Simulation summary

At the r2SCAN+rVV10 level, a surface O atom (bonded to 3 Hf; 4.6 Å below the adsorbate-free surface's top heavy atom; one of 3 alike) beside reacted F2 (split into 2 × F (on Hf)) on fluorinated monoclinic HfO2(-111), with 18.3 F per nm² (coverage 0.76 per nm²) (remark: the surface is metastable, as it has a lower form; other products may be lower) shows a shortest O–Hf bond length of 2.05 angstrom and a maximum bond distance r_max(O–Hf) of 2.11 angstrom.

According to r2SCAN meta-GGA, oxygen vacancy (V_O) close to the interface between amorphous SiO2 and amorphous InGaZnO4 (model 2) (a-InGaZnO4 side, 3.4 Å from interface 2, local coordination 1 Ga + 1 In + 1 Zn) (remark: one site in one model; a metastable level in HSE06; the glass itself may hold the carrier; the same calculation in HSE06 missed its lab check) has an ε(+1/0) − E_VBM, a-InGaZnO4 of 1.24 eV.

According to r2SCAN+rVV10, wz-GaN with a cation-site Sc concentration of 50% ((0001) film, biaxial strain ε = -3%, one quasi-random cation arrangement in a Ga24Sc24N48 cell) (remark: not checked against measurements) has a piezoelectric coupling coefficient kt^2 of 6.7 %.

According to LAK ΔSCF on r2SCAN geometries, an O atom (neighbours Zn at 1.95 Å (which has 3 O), Zn at 2.09 Å (3 O), In at 2.15 Å (5 O), In at 2.18 Å (5 O); 2.77 Å from the defect) at an O vacancy holding one H (charge -1; as H on metal; the missing O was bonded to 1 In and 3 Zn; nearest metals Zn at 1.7 Å, In at 2.0 Å, Zn at 2.3 Å, Zn at 3.1 Å and Zn at 3.2 Å) in amorphous InGaZnO4 with a low mass density of 4.75 g cm⁻³ (remark: not checked against measurements; a learned potential made the glass; it may ionize in a larger cell; metals trap two of the electrons, and in HSE06 such forms are almost never as stable as charge +1; without the cell's charged background, about 0.2 eV higher per unit of positive charge) has an O 1s XPS binding energy shift vs. the mean over O atoms in the defect-free film of 0.18 eV.

According to RPA+rSE@PBEsol//r2SCAN+rVV10, H2S adsorbed on amorphous Si3N4 (NH2: 4.3 nm⁻², NH: 4.3 nm⁻²) (molecularly adsorbed at 0.86 per nm²) (remark: not checked against measurements; one small patch, and a learned potential made the glass; the surface is metastable, as it has a lower form) has an adsorption energy (negative if bound) of -0.43 eV.

According to RPBE//rev-vdW-DF2, CH3CH2CH3* → CH3CH2CH2* + H* on the Si-terminated (10-11) surface of hexagonal MoSi2 (remark: the reactant is unbound in this method, so this means little) has an energy barrier for the surface reaction from the adsorbed initial state of 1.76 eV.

According to r2SCAN+rVV10, polar Pca2₁ ZrO2 containing Fe on 6.25% of cation sites together with compensating O-site vacancies on 1.56% of O sites (zero stress, single Zr30Fe2O63 SQS cell, homogeneous polarization switching with polar and spacer layers interchanged) has a mean anion travel with respect to the cation sublattice of 0.516 angstrom and a path-averaged Z* per anion of -1.97 e.

According to r2SCAN+rVV10, a slab model of the orthorhombic Pca21 Hf0.5Zr0.5O2 (010) surface (free-standing, 6 cation layers) (polar axis: c, ordering: alternate Hf and Zr planes, adsorbate loading per face: 1 H2O per 27 Å²) (remark: not checked against measurements) has a bulk-normalized polar displacement at the slab center (component along the bulk polarization) of 109 %, an in-plane cation–anion polar displacement magnitude δ∥ at the film center of 0.316 angstrom and an out-of-plane polar displacement of cations relative to anions at the film centre (magnitude) of 0.000 angstrom.

According to r2SCAN on r2SCAN+rVV10 geometries, a (-201)-oriented freestanding β-Ga2O3 (C2/m) film 6 cation layers thick (Miller indices referred to a 12.2 × 3.0 × 5.8 Å cell, 2×1 surface cell, 2 HF adsorbed per 45 Å² cell on each surface) (remark: not checked against measurements) has a surface formation energy (mean of both faces, relative to the crystal and free HF at 0 K) of -0.2 J/m^2, an energy relative to the bulk β (C2/m) phase and free HF at 0 K of -49.9 meV per cation and an average adsorption energy E_ads per HF molecule, referenced to the clean slab (negative if favourable) of -1.811 eV.

According to transition-state theory with Eckart tunneling on ωB97M-V//ωB97X-D3(BJ), the gas-phase reaction MoOF4 + B(OH)(OSiH3)2 → MoO(OB(OSiH3)2)F3 + HF (second reactant: a molecular model of boron's hydroxyl; surface modeled: silica) (remark: not checked against measurements) has a base-10 logarithm of the high-pressure-limit probability of reaction per collision at 100 °C of -9.2, a base-10 logarithm of the high-pressure-limit probability of reaction per collision at 200 °C of -8.5, a base-10 logarithm of the high-pressure-limit probability of reaction per collision at 300 °C of -8.0 and a base-10 logarithm of the high-pressure-limit probability of reaction per collision at 400 °C of -7.6.

According to HSE06 hybrid DFT, Heusler Pd2ZrAl [Fm-3m] (remark: not checked against measurements; the lattice has imaginary phonons at 295 K in one or more functionals) has a spin-summed Fermi surface area of 26.7 Å⁻², an average Fermi velocity of 5.63 ×10⁵ m/s and a density of states at the Fermi level of 0.534 states/(eV atom).

At the DD-PBE0 on r2SCAN geometries level, an extra Na atom in amorphous In2O3 (charge +1, mean over cells) (remark: not checked against measurements; a learned potential made the glass) shows an energy barrier to migrate 10 Å from the most stable site of 2.12 eV.

At the a collision-limit estimate on r2SCAN-D4//PBE0-D3(BJ) level, the gas-phase reaction TaF5(PH3) → TaF5 + PH3 (remark: not checked against measurements) shows a common logarithm of an upper bound on the high-pressure-limit rate constant in s⁻¹ at 200 °C of 10.3, a common logarithm of an upper bound on the high-pressure-limit rate constant in s⁻¹ at 300 °C of 11.3 and a common logarithm of an upper bound on the high-pressure-limit rate constant in s⁻¹ at 400 °C of 12.0.

According to r2SCAN molecular dynamics, one impact of a neutral 14 eV Ar atom on C(0001) (graphite) (polar angle of incidence 45°, impact parameters of 1.47 Å and 0.92 Å with respect to two first-layer C atoms, surface temperature 0 K) (remark: not checked against measurements; one trajectory, not a mean) has a number of ruptured substrate bonds in the final configuration of 0.00.

At the HSE06 hybrid DFT level, Cr on Ge's site in zinc-blende GeSi [F-43m] shows a d_min(Cr–Si), q = 0 of 2.43 angstrom, an off-center displacement of Cr (charge state 0) of 0.14 angstrom, a d_min(Cr–Si), q = -1 of 2.39 angstrom and an off-center displacement of Cr (charge state -1) of 0.09 angstrom.

At the RPBE level, off-center B on Al's site in CuAl2 [I4/mcm] (remark: not checked against measurements) shows a formation energy above that of the most favorable B site, at the Cu-rich extreme where the formation energy of a native defect falls to zero of 0.59 eV, a formation energy above that of the most favorable B site, at the Al-rich extreme where the formation energy of a native defect falls to zero of 1.00 eV and a formation energy relative to the most stable B site, at the midpoint of the chemical potential range of 0.78 eV.

According to DFT (PBEsol), a substitutional platinum atom in diamond-cubic germanium (uncharged) (remark: rough, as its electronic state depends on the k-points) has a Pt–Ge distance to the 4 nearest Ge neighbors of 2.39 angstrom.

According to r2SCAN meta-GGA, C54 TiSi2 with Mg substituted on Si sites at the (011) twin boundary (one solute per 1.13 nm² of boundary, lattice parameters ordered a < b < c) (remark: not checked against measurements) has an energy change on moving the solute from a substitutional site in bulk TiSi2 to the most stable segregation site of 0.02 eV.

According to TASK on r2SCAN+rVV10 geometries, a metal-ferroelectric-metal stack of (001)-oriented P4mm PbTiO3 and Pt(001) electrodes at zero bias (17 cation planes thick, ending in TiO2, fcc Pt strained to fit the film, abrupt single-domain model, with Nb in place of all the outermost cations at its top interface, polarized toward the top interface) (remark: not checked against measurements) has an E⊥ in the film (normal to the film plane, negative if opposing P) of -0.5 MV/cm.

At the r2SCAN-D4/SMD//B3LYP-D4 with 12 explicit outer waters level, the aqueous equilibrium [MoO2(O2)2]²⁻ + H2O2 ⇌ [MoO(O2)3]²⁻ + H2O (ligand, in any protonation state: peroxide) (remark: not checked against measurements, and ωB97M-V/SMD's mean absolute error on binding constants is 1.8 log units) shows a decimal logarithm of the equilibrium constant K at 25 °C of 2.0.

According to r2SCAN meta-GGA, interstitial arsenic in Al7InN8 [#8] (alloy with ordered site occupancies) (remark: the spin is unsure; a lower state may be missing) has an unpaired electron count at charge +3 of 0.0, an unpaired electron count at charge +1 of 2, an unpaired electron count at charge 0 of 1, an unpaired electron count at charge -1 of 0.0, a μ_As in the PAW sphere at defect charge state q = +1 of 0.50 μB and a μ_As in the PAW sphere at defect charge state q = 0 of 0.31 μB.

At the PBE0-D3(BJ) level, gaseous [Ga(SH)3]2 shows a dipole moment of 1.86 D, an orbital energy of the HOMO of -7.45 eV, a theoretical E_gap (HOMO-LUMO) of 6.14 eV, an E_ZPVE of 153.4 kJ/mol, an entropy at 298 K and standard pressure of 555 J/(mol K) and a harmonic wavenumber of the most intense infrared absorption of 427 cm⁻¹.

At the HSE06 hybrid DFT level, a substitutional boron impurity at the carbon site adjacent to a substitutional oxygen impurity at the carbon site in 4H-carborundum [#186] (charge-state-specific ground-state geometry) (remark: not checked against measurements) shows a relaxation volume of the defect with charge 0 of 6.3 Å3, a dE_f/dε for biaxial strain in the (001) plane, tension positive, q = 0 of -227 meV/%, a dE_f/dε for uniaxial stress ∥ [100] (ε > 0 in tension, q = 0, min. over orientations) of -130 meV/% and a strain derivative of the defect formation energy for uniaxial stress along [100] (tensile strain positive), charge state 0, maximum over defect orientations of -9 meV/%.

According to r2SCAN meta-GGA, interstitial oxygen in wurtzite aluminium nitride (net charge -2 e) (remark: such values missed their lab check) has a mean initial-state N 1s binding energy shift of 3 atoms at 2.3 Å from the defect centre, relative to the pristine crystal of -1.61 eV and a mean initial-state N 1s binding energy shift of 3 atoms at 2.4 Å from the defect centre, relative to the pristine crystal of -1.68 eV.

At the ωB97M-V//ωB97X-D3(BJ) level, the gas-phase dissociation Rh(Me-amd)(CO)2⁻ → Rh(Me-amd)(CO)⁻ + CO (Me-amd: N,N'-dimethylacetamidinato) (remark: not checked against measurements) shows an energy change on dissociation at 0 K of 1.23 eV.

According to ωB97M-V without VV10//ωB97X-D3(BJ), gaseous HfCl3(NiPr2) (name: trichloro(diisopropylamido)hafnium) has a dipole moment of 3.98 D.

According to PBEsol on r2SCAN geometries, shear displacement of 1/2[110] across the (001) slip plane in aluminum monophosphide [#216] (d = 1.37 Å between the atomic planes on either side of the cut) (remark: not checked against measurements) has an unstable stacking fault energy γ_usf with relaxation only normal to the slip plane of 2346 mJ/m².

According to HISS, Hg on Zr's site in monoclinic ZrO2 [P21/c] (net spin 0 μB at charge +2 and 1 μB at charge +1) (remark: the host also self-traps holes; such barriers missed their lab check, and real ones can be far lower) has a classical activation energy for hole capture at charge +1, from the CC diagram of 0.01 eV and an activation barrier for capture of a hole at charge +1, Marcus model of 0.01 eV.

At the RPBE at r2SCAN's lattice level, a substitutional aluminum atom adjacent to interstitial carbon in diamond cubic elemental silicon [#227] (charge -1, Cs symmetry, local vibrational mode: the highest of 3) shows a harmonic mode frequency ω (64-site supercell, Brillouin zone sampled at one point) of 1081 cm⁻¹.

At the PBE0-D3(BJ) level, the gas-phase reaction InCpCl2 → InCpCl + Cl (remark: not checked against measurements) shows a bond dissociation energy at 298 K (as an enthalpy) of 354.0 kJ/mol and a reaction entropy at a temperature of 298 K and a pressure of 1 bar of 140 J/(mol K).

At the HSE06 ΔSCF on r2SCAN geometries level, a Ga atom (neighbours O at 1.92, 1.97, 2.00, 2.00 and 2.05 Å; H at 1.78 Å; nearest metal In at 3.01 Å; 1.78 Å from the defect) at interstitial H (charge -1; as H on metal; nearest metals Ga at 1.8 Å, In at 2.0 Å, Ga at 2.8 Å, Ga at 3.0 Å and Ga at 3.2 Å) in non-crystalline In–Ga–Zn oxide with [In]:[Ga]:[Zn] = 2:3:1 (remark: not checked against measurements; a learned potential made the glass; usually not the lowest form at this charge; without the cell's charged background, about 0.2 eV higher per unit of positive charge) shows a Ga 2p XPS binding energy shift vs. the mean over Ga atoms in the defect-free film of -0.29 eV.

According to r2SCAN-D4//ωB97X-D3(BJ), the electron-induced dipolar dissociation of gaseous WF4(NH2) into WF4⁺ and NH2⁻ (remark: not checked against measurements) has a 0 K thermochemical threshold energy of 11.84 eV.